* La5Co2Te (Fmmm, No. 69), I dopant on a Te site, substitution level 1/4: r2SCAN density of states within about 0.4 eV of the Fermi level 0.966 states/eV per atom
* Fe5Pt4Ni7 (Pmmm): PBEsol density of states within about 0.4 eV of the Fermi level 0.903 states/eV per atom, spin polarisation near the Fermi level -46.11 %, largest spin moment on one atom 3.017 μB